Simulation summary

WMoCo₃Ru₃ (P6̄m2) by PBE → mean atomic volume 13 A^3/atom
Hf₂ZrS₂Se₄, 2D slab, uniaxial strain of +0.75% in the sheet plane, transverse to the shortest primitive vector by CHGNet 0.3.0 (machine-learned potential) (remark: without LO-TO splitting) → highest-frequency Γ mode without LO–TO splitting 261 cm-1
Al₂NP (R3m), -3% uniaxial strain parallel to [11̄00] by AM05 → mean atomic volume 15 A^3/atom
SnCSi₆ (R3m) by PBEsol → crystallographic density Dx 3.335 g/cm^3, average nearest-neighbor distance ⟨dNN⟩ 2.158 Å, cell length a 7.465 Å, length of lattice vector c 9.261 Å, C-site bond length averaged over the 4 nearest neighbours 2.066 Å